HSE06@PBE predicts that the (010) surface of SnGe2SeTe2 (Cm) (slab thickness = 6.3 Å) has a calculated minimum direct band gap of 1.065 eV.
SevenNet-l3i5 (machine-learned potential) gives Ba4HfZrPb2O12 (I4/mmm) an isotropic shear modulus μ (Hill approximation) of 75.08 GPa, an isotropic Young's modulus in the Voigt–Reuss–Hill (VRH) scheme of 188.0 GPa and a highest Gamma-point phonon wavenumber of the calculated cell of 730.0 cm-1.
As measured, MnAs (phase not stated) has a density of 6.18 g/cm³ (hexagonal). GGA-PBEsol gives MnAs (Pnma) a lattice parameter a of 5.420 Å, a b-axis lattice constant of 3.372 Å, a unit cell dimension c of 5.968 Å, a mass density of 7.907 g/cm³, a mean nearest-neighbour (NN) spacing of 2.334 Å and a shortest interatomic distance of 2.334 Å.
HSE06@PBE gives the (11-20) surface of InAlPAs (R3m) (slab thickness = 6.1 Å) a calculated minimum direct band gap of 1.092 eV.
GGA-PBE gives ZnHfF6 (Fm-3m) a lattice parameter a of 8.134 Å.
PET-OMAD-S (machine-learned potential) gives InAlP2 (P3m1) a formation energy of -0.4 eV atom⁻¹.
PET-OMat-S (machine-learned potential) predicts that Si substituting for Sb in half-Heusler ScNiSb (F-43m) (1 in 8) has a ΔE_sub of 0.5 eV.
PBEsol+D3(BJ) predicts that a 2D form of CdSnS2 (R3m) (2 layers thick) (remark: doubtful) has an EA of 5.6 eV.